Simulation summary

PtYCa2Ba in P4/mmm, tetragonal was studied in DFT-r2SCAN, where its barium site moment equals 0.09 μB, its yttrium site moment equals -0.03 μB and its platinum site moment equals 0.04 μB.
Within r2SCAN+rVV10, K3AcU2Te6 in C2/m is found to have a uranium site moment of 2.84 μB.
CrWO4 in Pc was studied in r2SCAN+U, where its chromium site moment equals 2.51 μB and its tungsten site moment equals 0.43 μB.
VCe3Tl3Se8 in R-3m, rhombohedral was studied in r2SCAN+rVV10, where its cerium site moment equals 0.75 μB and its vanadium site moment equals 1.87 μB.
Rh2Bi2O7 pyrochlore was studied in DFT-r2SCAN, where its rhodium site moment equals 0.07 μB.
Within r2SCAN+U, NaV(SO4)2 in R-3 is found to have a vanadium site moment of 1.58 μB.
Within DFT-r2SCAN, Rh2IrPt9 in P4/mmm is found to have a rhodium site moment of 0.38 μB and an iridium site moment of -0.07 μB.
ScY2As2 in P4/mbm, tetragonal was studied in DFT-r2SCAN, where its yttrium site moment equals 0.09 μB and its scandium site moment equals 0.21 μB.
Within DFT-r2SCAN, Ca4Cs3F12 in Im-3m, cubic is found to have a fluorine site moment of 0.08 μB.
Within DFT-r2SCAN, FeMnAs in Pnma, orthorhombic is found to have an arsenic site moment of -0.01 μB.
Within DFT-r2SCAN, Mn12Ta in Fmm2, orthorhombic is found to have a tantalum site moment of -0.20 μB.
KAgPuCl6 in P-31c was studied in r2SCAN+U, where its plutonium site moment equals 3.89 μB.
Within DFT-r2SCAN, IrNiCrW in Pmmm, orthorhombic is found to have a tungsten site moment of -0.40 μB, a chromium site moment of 1.69 μB, a nickel site moment of -0.20 μB and an iridium site moment of -0.05 μB.
Within DFT-r2SCAN, Co10Mn4CrGe5 in R-3m, rhombohedral is found to have a chromium site moment of 2.09 μB.
PuB3F12 in P63/m, hexagonal was studied in r2SCAN+U, where its plutonium site moment equals 4.53 μB.
Within DFT-r2SCAN, CrMo4Ta5 in P4/mmm, tetragonal is found to have a chromium site moment of 1.13 μB.